When Au8In2Bi (P-1) (+0.8% biaxial strain in the (100) plane) is calculated with OFR2, the density of states within about 0.4 eV of the Fermi level is 0.324 states/eV per atom.
When Sn5Ge10Pb (P3m1) is calculated with r²SCAN, the density of states within about 0.4 eV of the Fermi level is 0.102 states/eV per atom.
When Ta6Pd7 (R-3m) is calculated with r²SCAN, the density of states within about 0.4 eV of the Fermi level is 0.922 states/eV per atom, the shear modulus (Hill average) is 76.06 GPa, the Young's modulus (Hill average) is 204.8 GPa, the elastic constant C11 is 364.9 GPa, the elastic constant C12 is 166.4 GPa and the elastic constant C13 is 139.8 GPa.
We ran PBEsol on DyCuPb (P4222) and found that its density of states within about 0.4 eV of the Fermi level is 2.062 states/eV per atom, its spin polarisation near the Fermi level is -70.45 %, its largest spin moment on one atom is 4.647 μB and its energy relative to the F-43m order is 349.4 meV/atom.